Formula  Space group  Case  Functional  Remark  Result
(10-10) surface of β-Si<sub>3</sub>N<sub>4</sub> terminated by NH<sub>2</sub> (4.5 nm⁻²) and NH (4.5 nm⁻²)  -  etch step (*N)2SiF2 + HF(g) + H2O(g) → (*N)SiF3 + *NH + H2O(g) (HF breaking the Si-N back bond, with H2O as the proton's relay; once the site has reacted with 1 HF), lateral cell size: 1.32 nm²  HSE06-D3(BJ)//r²SCAN+rVV10  r2SCAN+rVV10 missed its lab check on barriers; a lower path may exist  forward barrier from the adsorbed state 2.29 eV; ΔE<sub>TS</sub> vs. isolated reactants 0.86 eV; reverse activation energy relative to the adsorbed products 2.52 eV
bare Ta(110)  -  surface Ta atom (bonded to H and 10 Ta, and to Si of the adsorbate; 0.1 Å above the adsorbate-free surface's top heavy atom; one of 4 alike) beside the adsorbed product of the step Si2H6 → SiH3* + SiH3*, coverage 0.81 per nm²  PBEsol ΔSCF on r²SCAN+rVV10 geometries  its lab check passed, but had no case like this; the product may have lower forms  E<sub>B</sub>(Ta 4f7/2) (E<sub>F</sub> = 0, calibrated to one experimental line) 21.87 eV; Ta 4f7/2 BE shift from the substrate signal 0.30 eV
perovskite polymorph of PbTiO<sub>3</sub>  -  (110)-oriented film under -2% biaxial strain, space group Pm, pseudocubic axes with a ≤ b  DFT-LDA  not checked against measurements; one mode may be slightly unstable  average a-axis polar displacement of titanium atoms 0.138 Å; site-averaged Ti polar displacement δ<sub>b</sub> 0.178 Å; average polar displacement of Ti along c 0.000 Å
OH-terminated α-cristobalite SiO<sub>2</sub>(101) with 4.9 OH nm⁻² as single silanols  -  reaction O-H* + TiCp(NMe2)3 → O-Ti(C5H5)(NMe2)2* + HNMe2 (first ligand exchange), computational cell spanning 1.63 nm^2  r²SCAN+rVV10  not checked against measurements; includes a rearrangement after desorption  desorption energy of the gaseous byproduct -0.17 eV
a-InGaZnO (In:Ga:Zn = 1:4:1)  -  O atom (bonded to 2 In and 2 Ga; 3.51 Å from the defect) at an O vacancy (charge 0; the missing O was bonded to 1 In, 1 Ga and 2 Zn; nearest metals Zn at 1.7 Å, In at 1.7 Å, Zn at 1.8 Å, Ga at 2.4 Å and Ga at 3.6 Å)  LAK on r²SCAN geometries  such values missed their lab check; a learned potential made the glass  ¹⁷O quadrupolar coupling constant C_Q -2.91 MHz
O(ads) layer on the stepped Rh(211) surface  -  9.9 O atoms per nm²  rev-vdW-DF2  this method missed its lab check on pure metals  layer adsorption energy per O atom, referenced to H<sub>2</sub>O(g) minus H<sub>2</sub>(g), exothermic negative 0.58 eV
a-Al<sub>2</sub>O<sub>3</sub> (7.2 OH/nm²)  -  C atom (bonded to 2 H and 2 C; C-C 1.53 to 1.54 Å) of intact adsorbed BuPO3H2, surface coverage 0.45 nm⁻²  PBEsol ΔSCF on r²SCAN+rVV10 geometries  not checked against measurements; one small patch, and a learned potential made the glass; the surface is metastable, as it has a lower form  core-level C 1s binding-energy shift (relative to C bonded to 2 H and 2 C in gaseous BuPO3H2, 1.52 and 1.53 Å from its heavy neighbours) -0.27 eV
oxygen vacancy with 2 incorporated hydrogen atoms near the interface of monoclinic HfO<sub>2</sub>(001) on amorphous SiO<sub>2</sub>  -  5.9 Å from interface 1 in m-HfO<sub>2</sub>  HSE06 hybrid DFT  one site in one model; an unsure charge correction; its depth differs with its charge; not checked against measurements  binding energy (positive if bound) relative to 2 free H atoms (Fermi level at the CBM of monoclinic HfO2) 6.10 eV
m-phase HfO<sub>2</sub>(001) contacted on both sides by TaN(001)  -  N atom (bonded to 1 Hf at 2.15 Å and 4 Ta at 2.26 to 2.32 Å; 2.7 Å from the defect's centre; 1.0 Å outside the electrode's outer plane) at interstitial H (1.8 Å into the monoclinic HfO2(001) from the electrode's outer plane) in a stack  PBEsol ΔSCF on r²SCAN geometries  atoms' shifts narrowly missed their lab check; one small model of the interface; the stack has a lower, rebuilt form  N 1s core-electron binding energy (CEBE) from the Fermi level, with one-line calibration to experiment 397.75 eV; N 1s core-level shift (CLS) referenced to the mean binding energy within the electrode in the absence of the defect -0.26 eV; initial-state term of the N 1s XPS chemical shift, measured from the mean peak position within the electrode of the model without the defect -0.26 eV; N 1s final-state shift vs. the mean peak position in the electrode interior in the absence of the defect 0.00 eV
polar orthorhombic hafnium oxide  Pca2<sub>1</sub>  H<sub>i</sub>–Ti<sub>Hf</sub> complex, charge +2, spin 1/2, about C1 symmetry, nucleus: O with 3 Hf at 2.01 to 2.20 Å, 4.97 Å from the atom with the most spin  DD-PBE0 on HSE06 geometries  the electron may be partly the host's own  isotropic ¹⁷O HFCC -3.34 MHz; anisotropic ¹⁷O hyperfine coupling constant b (A∥ = a + 2b) -3.46 MHz; ¹⁷O NQCC 1.80 MHz; integrated spin magnetization in the atom's Voronoi volume 0.019 electrons
free monolayer of h-BN  -  one impact of a neutral 25 eV Ne atom, incident along the normal, on a line that passes 0.71 Å from B at the top and 0.73 Å from N at the top, slab at 0 K, at the moment of the greatest force on the projectile  PBEsol on r²SCAN geometries  not checked against measurements; one trajectory, not a mean  E<sub>pot</sub> relative to the resting slab plus the isolated projectile 12.13 eV
reaction Cu(hfac)2(g) + [Al(N(CH3)2)3]2(g) + 13/2 H2(g) → CuAl(s) + Al(N(CH3)2)2(hfac)(g) + 4 CH3NCH2(g) + CH3CCH(g) + C2H4(g) + 2 H2O(g) + 6 HF(g)  -  hfac: hexafluoroacetylacetonate  optB88-vdW//rev-vdW-DF2  this method missed its lab check, putting depositions too far uphill  electronic energy change of the reaction, ΔE 2.26 eV; reaction Gibbs energy at 200 °C with all gaseous species at partial pressures of 1 bar -3.46 eV; reaction Gibbs energy at 300 °C with all gaseous species at partial pressures of 1 bar -4.72 eV; reaction Gibbs energy at 400 °C with all gaseous species at partial pressures of 1 bar -5.96 eV
IrAl<sub>3</sub>  P6<sub>3</sub>/mmc  Na<sub>3</sub>As-type phase, under pure shear stress on (01-10) along [2-1-10]  RPBE  the same calculation in r2SCAN missed its lab check; the crystal gives way abruptly  ideal shear strength τ<sub>max</sub> (first peak of true stress vs. strain) 7.35 GPa
wurtzite aluminum nitride  P6<sub>3</sub>mc  C<sub>N</sub>–Be<sub>Al</sub> complex, charge +4, C1 symmetry, local vibrational mode: the highest of 3, mainly a stretch of N-C  r2SCAN meta-GGA  -  proportion of the vibrational mode's kinetic energy localised on the carbon of the defect 0.54; fractional contribution to the kinetic energy of the mode from one nitrogen atom located 1.37 Å from the defect carbon 0.34; proportion of the vibrational mode's kinetic energy localised on the beryllium of the defect 0.06; fractional contribution to the kinetic energy of the mode from one nitrogen atom located 1.43 Å from the defect carbon 0.03; polar angle θ of the displacement relative to c (defect C) 71 °
zinc-blende gallium phosphide  F-43m  Pt<sub>Ga</sub> defect  DD-RSH-CAM  -  300 K emission peak width (FWHM) for capture of a CBM electron by the 0 charge state 0.23 eV
gas-phase reaction Ru(C2H5)Cp(CO) + Si(NH2)(OSiH3)3 → RuH(NHSi(OSiH3)3)(C2H5)Cp(CO)  -  second reactant: a molecular model of an amino group on oxide; surface modeled: silicon oxynitride  transition-state theory with Eckart tunneling on PBE0-D3(BJ)//ωB97X-D3(BJ)  not checked against measurements  decadic logarithm of the reaction rate constant in cm³ per molecule per second at 100 °C in the high-pressure limit -26.1; decadic logarithm of the reaction rate constant in cm³ per molecule per second at 200 °C in the high-pressure limit -24.3; decadic logarithm of the reaction rate constant in cm³ per molecule per second at 300 °C in the high-pressure limit -23.2; decadic logarithm of the reaction rate constant in cm³ per molecule per second at 400 °C in the high-pressure limit -22.3